Simulation summary

Formula & Space group & Method & Remark & Enthalpy of mixing ΔH$_{mix}$ from the Fm$\bar{3}$m end members Ni$_{2}$CuSn and Pd$_{2}$CuSn [meV atom⁻¹] \\
\hline
NiPdCuSn & F-43m & WC & doubtful: it includes the strain energy of another functional's geometry & 44.29 \\
cubic Ni$_{3}$PdCu$_{2}$Sn$_{2}$ & Pn$\bar{3}$m & PBEsol & doubtful: the cell and its end members may not have kept one structure & 33.41 \\